Simulation summary

| crystal | system | theory | remark | b(⁹¹Zr) (axial hf coupling, A∥ = a + 2b) [MHz] |
|---|---|---|---|---|
| monoclinic zirconia | pair made of substitutional C on the O site and substitutional Nb on the Zr site, charge -2, spin 1/2, on the O site with 4 Zr at a mean 2.21 Å, about C1 symmetry, nucleus: Zr with 6 O at 2.08 to 2.30 Å and 1 C at 2.15 Å, 3.3 Å from the atom with the most spin | r2SCAN on HSE06 geometries | hardly checked against measurements for such a metal; the isotropic part lacks core polarization; in a test radical the isotropic part was over 25% off the all-electron value | 0.46 |